Q: What does HSE06 ΔSCF on r²SCAN+rVV10 geometries give for an N atom (in C12H29N3Ta; bonded to 2 C and Ta; one of 2 alike) of the adsorbed product of the step O-H* + Ta(NtBu)(NEt2)3 → O-Ta(NtBu)(NEt2)2* + HNEt2 on hydroxylated hexagonal La2O3(0001), with 10.0 OH per nm² (coverage 0.83 per nm²) (remark: its lab check passed, but had no case like this; one of several forms of this termination; the surface is metastable, as it has a lower form; the product may have lower forms; a little less sure, as it converged slowly)?
A: The core-level N 1s binding energy (from the vacuum level of the adsorbate-free surface, calibrated to one measured line) is 401.27 eV.

Q: What does LAK ΔSCF on r²SCAN geometries give for an Al atom (bonded to 4 O at 1.73 to 1.98 Å; 2.1 Å from the defect's centre; 3.6 Å into the amorphous Al2O3 from the electrode's outer plane) at an O vacancy (2.1 Å into the amorphous Al2O3 from the electrode's outer plane) in a stack of TiN(001)/a-Al₂O₃/TiN(001) MIM structure with 5.2 added oxygen atoms per nm² (remark: atoms' shifts narrowly missed their lab check; one small model of the interface; the stack has a lower, rebuilt form; the shift's zero is unsure by a few tenths of an eV; the frozen core made Al's shifts 12% off in test molecules)?
A: The core-level Al 2p binding-energy shift (relative to the mean line 3 to 5.5 Å from the metal in the amorphous Al2O3 without the defect) is 0.85 eV.

Task: estimate the rev-vdW-DF2//r²SCAN+rVV10 result for the etch step (*GeH)(*Si)2Si(OH) + HF(g) + HF(g) → (*Si)2SiF(OH) + *GeH2 + HF(g) (HF breaking the Si-Ge dimer bond, with a second HF as the proton's relay) on Si₀.₅Ge₀.₅(100) surface with OH on the Si atom and H on the Ge atom of every dimer, on alternating sides of the dimer row (Si site with initial bond lengths Si–O 1.66 Å, Si–Si 2.35 and 2.36 Å, Si–Ge 2.47 Å, cleavage of the 2.47 Å bond, 1.22 nm² surface cell) (remark: r2SCAN+rVV10 missed its lab check on barriers; a higher saddle may lie on the way; one random arrangement of the alloy).
Answer: activation barrier (from the adsorbed state) 1.47 eV, transition-state energy (relative to the separated reactants) 0.09 eV and reverse barrier (from the adsorbed products) 1.83 eV

Q: What does r²SCAN ΔSCF on r²SCAN+rVV10 geometries give for a surface O atom (bonded to 2 H and Zr; donating an H bond to Se; 1.0 Å above the adsorbate-free surface's top heavy atom) beside reacted H2Se (split into HSe (on Zr) and H (on O)) on hydroxylated monoclinic ZrO2(-111), with 4.5 bridging OH per nm² (coverage 0.75 per nm²) (remark: its lab check passed, but had no case like this; other products may be lower)?
A: The core-level O 1s binding energy (from the vacuum level of the adsorbate-free surface, calibrated to one measured line) is 538.06 eV, the core-level O 1s binding-energy shift (relative to the substrate's own line) is 3.40 eV, the initial-state part of the O 1s shift (relative to the substrate's own line) is 1.63 eV and the final-state (screening) part of the O 1s shift (relative to the substrate's own line) is 1.77 eV.

Task: estimate the r²SCAN result for a Ga atom (bonded to 4 O; 3.70 Å from the defect) at an O vacancy holding one H (charge +1; as H on metal; the missing O was bonded to 2 Ga and 2 Zn; nearest metals Ga at 2.2 Å, Zn at 2.4 Å, Ga at 2.4 Å, Zn at 2.6 Å and Ga at 3.5 Å) in amorphous oxide of Ga and Zn in the atomic ratio 2:1 (remark: such values missed their lab check; a learned potential made the glass; the sign means little, as η is near 1).
Answer: quadrupole coupling C_Q of ⁷¹Ga 13.4 MHz and field-gradient asymmetry η 0.93

Task: estimate the rev-vdW-DF2 result for the reaction Ru(cymene)(chd)* → Ru(chd)* + cymene* on Ru(10-15) precovered with 0.6 cymene per nm² (1.69 nm² cell, chd: 1,3-cyclohexadiene, cymene: p-cymene) (remark: the barrier may be far too high, as the path may not begin at the reactant's lowest pose; the search may have missed a lower arrangement of the layer).
Answer: Ru-C distance in the transition state (breaking bond) 3.01 Å, magnitude of the transition state's imaginary frequency (rigid slab) 44 cm-1, net Bader charge on the adsorbate in the transition state -1.01 e and zero-point correction to the forward barrier -0.05 eV

Q: What does rev-vdW-DF2 give for CH₃NC(CH₃)NCH₂ adsorbed on the Al-terminated NiAl(100) surface (remark: this method missed its lab check)?
A: The adsorption energy (negative if bound) is -4.25 eV and the formation energy (against CH4(g), NH3(g) and H2(g)) is 1.89 eV.

Q: What does DD-PBE0 on r²SCAN+rVV10 geometries give for the perovskite modification of KTaO₃ ((110) film at -2% biaxial strain, space group Cmmm) (remark: not checked against measurements)?
A: The computed band gap is 3.76 eV.